r²SCAN gives orthorhombic PdOs₂O₆ (No. 71) a density of 9.39 g/cm³, an energy above competing phases of 40 meV/atom and a cohesive energy of 5.09 eV/atom.

r2SCAN+rVV10 predicts that Sn3SiO5 (C2) has a density of 5.48 g/cm³, an energy above competing phases of 44 meV/atom and a cohesive energy of 5.22 eV/atom.